{"compound": "H interstitial in an amorphous SiO2 stack sandwiched between TaN(001) electrodes, with 4.0 more O atoms per nm²", "system": "within the electrode, d = 3.2 Å from interface 1, 8.0×10¹³ cm^-2", "method": "r2SCAN", "remark": "one site in one model", "distance from the H atom to its nearest bonded neighbour, Ta [Å]": 1.780, "Bader charge on H [e]": -0.51}